Simulation summary

compound	space group	system	theory	result
K2O	Pnma	-	PBEsol	elastic Debye temperature 270.5 K
Mg4CdHgBe2Se8	Pm	-	PBEsol	hole mass (harmonic mean over directions) 0.347 m_e
WMo2TiSe8	P3m1	+3.6% uniaxial strain along [11-20]	BEEF-vdW	density of states within about 0.4 eV of the Fermi level 0.195 states/eV per atom; energy relative to the unstrained cell 10.61 meV/atom; uniaxial stress, positive in tension 4.083 GPa
Ca3PClBr2	P4/mmm	-	PBEsol	lowest optical phonon at the zone centre (negative if imaginary) 32.10 cm⁻¹